Calculated properties

GFN1-xTB (tight binding) predicts that GeSi5N8 (#6) (-4.5% biaxial strain in the (001) plane) has an E_strain of 49.29 meV per atom and a mean in-plane stress (negative in compression) of -15.66 GPa.
MACE-MPA-0 (machine-learned potential) gives NbWMo2Ge8 (#47) (-1% uniaxial strain along [100]) an E_strain of 1.142 meV per atom and a stress along the uniaxial loading direction (positive for tension) of -2.328 GPa.
PBE+D3(BJ) predicts that CdHgSe2 (#115) (-0.5% biaxial strain in the (001) plane) has an E_strain of 0.153 meV per atom and a mean in-plane stress (negative in compression) of -0.171 GPa.
RPBE predicts that MgGeN2 (#14) (+1% biaxial strain in the (010) plane) has an E_strain of 1.534 meV per atom and a mean in-plane stress (negative in compression) of 1.957 GPa.
MACE-MPA-0 (machine-learned potential) gives InGaP2 (#156) (+1.6% biaxial strain in the (0001) plane) an E_strain of 5.185 meV per atom and a mean in-plane stress (negative in compression) of 2.125 GPa.
r2SCAN predicts that RbLaS2 (#166) (-1.2% biaxial strain in the (10-10) plane) has an E_strain of 2.164 meV per atom and a mean in-plane stress (negative in compression) of -0.950 GPa.
PET-MAD-S 1.6 (machine-learned potential) predicts that B2 NiAl (Pm-3m) (+0.75% biaxial strain in the (111) plane) has an E_strain of 1.388 meV per atom and a mean in-plane stress (negative in compression) of 2.528 GPa.
EAM (force field) gives CoPd2Ni3 (C2) (-3% uniaxial strain along [001]) an E_strain of 4.657 meV per atom and a stress along the uniaxial loading direction (positive for tension) of -3.936 GPa.
PET-OMat-S (machine-learned potential) predicts that PtBi4 (#125) (+1.8% shear strain between [110] and [001]) has an E_strain of 0.222 meV per atom and a shearing stress of 0.144 GPa.
MACE-MPA-0 (machine-learned potential) predicts that Cu2MnGaSe4 (#82) (+0.5% uniaxial strain along [001]) has an E_strain of 0.054 meV per atom and a stress along the uniaxial loading direction (positive for tension) of 0.151 GPa.
Vashishta (force field) predicts that alpha-quartz SiO2 (#154) (+2.4% biaxial strain in the (0001) plane) has an E_strain of 3.278 meV per atom and a mean in-plane stress (negative in compression) of 1.681 GPa.
PET-MAD-S 1.6 (machine-learned potential) gives InGaN2 (#156) (+1.5% biaxial strain in the (10-10) plane) an E_strain of 5.713 meV per atom and a mean in-plane stress (negative in compression) of 4.398 GPa.
PET-OMat-S (machine-learned potential) gives TiNbCo4Al2 (#115) (+1% biaxial strain in the (001) plane, other dimensions held) an E_strain of 3.366 meV per atom and a mean in-plane stress (negative in compression) of 4.036 GPa.
PBE gives Sc2H3P3O9 (#176) (+1.5% biaxial strain in the (0001) plane) an E_strain of 0.649 meV per atom and a mean in-plane stress (negative in compression) of 0.502 GPa.
PBEsol+D3(BJ) gives InAl2BP4 (#156) (+1.5% uniaxial strain along [0001]) an E_strain of 2.593 meV per atom and a stress along the uniaxial loading direction (positive for tension) of 2.998 GPa.
LDA predicts that Bi2Te3 (#166) (-0.8% biaxial strain in the (0001) plane) has an E_strain of 0.935 meV per atom and a mean in-plane stress (negative in compression) of -0.570 GPa.